[RPBE at r2SCAN's lattice] diamond cubic Si (Fd-3m), Pt on Si's site next to interstitial O, charge -1, Cs symmetry, local vibrational mode: the 2nd highest of 2, mostly of atoms other than the defect's O: harmonic wavenumber (64-site cell, one k-point) = 565 cm-1
[rev-vdW-DF2] amorphous SiO2 bearing 2.1 O-bound trimethylsilyl (TMS) groups and 2.1 OH per square nanometer, band of the rock of CH3 bonded to Si (mixed with the antisymmetric Si-C stretch of CH3 bonded to Si; the 2nd highest in wavenumber of 3 such; 6 modes per cell), cell area 1.5 nm² (remark: such values missed their lab check in r2SCAN+rVV10; one small patch, and a learned potential made the glass): harmonic wavenumber (intensity-weighted mean) = 750 cm-1
[r2SCAN+rVV10] hydroxylated (-111)-oriented monoclinic HfO2 surface with 2.3 × 10¹⁴ terminal and 2.3 × 10¹⁴ bridging OH per cm², band of the bend of OH bonded to two Hf (the lower in wavenumber of 2 such; one mode per cell) at the reacting site before the step Mo(CO)6 → Mo(CO)5* + CO, cell area 1.3 nm² (remark: such values missed their lab check in r2SCAN+rVV10): harmonic wavenumber = 943 cm-1, harmonic wavenumber with D in place of H = 686 cm-1
[r2SCAN+rVV10] hydroxylated alpha-Al2O3 (0001) carrying 5.1 × 10¹⁴ terminal and 5.1 × 10¹⁴ bridging OH per cm², band of the bend of OH bonded to Al (mixed with the antisymmetric Al-O stretch of OH bonded to three Al; bend of OH bonded to three Al; 7 modes per cell), cell area 1.4 nm² (remark: such values missed their lab check in r2SCAN+rVV10): harmonic wavenumber (intensity-weighted mean) = 665 cm-1
[RPBE at r2SCAN's lattice] beta-silicon nitride, P–C complex (P_Si–C_Si), charge +1, Cs symmetry, local vibrational mode: the 2nd highest of 5: harmonic wavenumber = 1216 cm-1